Computed values

| compound | symmetry | case | method | remark | result |
|---|---|---|---|---|---|
| VMoN2 | P-3m1 | W substituting for Mo (site 2 of 2), 1 in 8 | AM05 | - | DOS within ~0.4 eV of E_F 0.470 states/eV per atom |
| In3Ga2AlAs3N3 | P3m1 | - | r2SCAN | - | DOS within ~0.4 eV of E_F 0.099 states/eV per atom |
| WGeSi | I4mm | neutral Ge on the W site (Ge_W), 27-atom host supercell | LDA | doubtful: the average over energy may be far from the value at the Fermi level itself, and can even change the other way | DOS within ~0.4 eV of E_F 0.243 states/eV per atom |
| Li3Mg2 | P3m1 | Cu substituting for Li (Cu_Li) (site 2 of 6), site fraction 1/24 | PBEsol | - | DOS within ~0.4 eV of E_F 0.441 states/eV per atom |
| KFe2As2 | I4/mmm | Co substituting for Fe (Co_Fe), site fraction 1/10 | PBEsol | - | DOS within ~0.4 eV of E_F 0.757 states/eV per atom; electron spin polarization in an energy window around E_F -45.01 %; net spin magnetic moment per cell 5.111 Bohr magnetons; maximum atom-resolved spin moment 1.243 Bohr magnetons |
| SnSi5GeC5 | Pm | - | SCAN | - | DOS within ~0.4 eV of E_F 0.071 states/eV per atom |
| Si2CGe | P-4m2 | P substituting for Ge (P_Ge), site fraction 1/8 | AM05 | - | DOS within ~0.4 eV of E_F 0.145 states/eV per atom |
| HfZr7N8 | C2/m | Nb substituting for Zr (site 2 of 4), 1 in 14 | PBE | - | DOS within ~0.4 eV of E_F 0.345 states/eV per atom |
| Nb2CAs MAX phase | P63/mmc | neutral C-site vacancy (V_C), 32-atom host supercell | PBEsol | - | DOS within ~0.4 eV of E_F 0.359 states/eV per atom |
| Na2HgSn | F-43m | Ag substituting for Hg (Ag_Hg), site fraction 1/8 | PBEsol | - | DOS within ~0.4 eV of E_F 0.171 states/eV per atom |
| ordered In0.5Ga0.5Te | Pm | Cd substituting for In (Cd_In) (site 1 of 3), dopant: Cd, 8.33% | PBEsol | - | DOS within ~0.4 eV of E_F 0.373 states/eV per atom |
| TiCrCo4 | F-43m | Ta substituting for Ti (Ta_Ti), site fraction 1/4 | PBE | - | DOS within ~0.4 eV of E_F 1.479 states/eV per atom; electron spin polarization in an energy window around E_F -11.66 %; net spin magnetic moment per cell 26.84 Bohr magnetons; maximum atom-resolved spin moment 2.603 Bohr magnetons |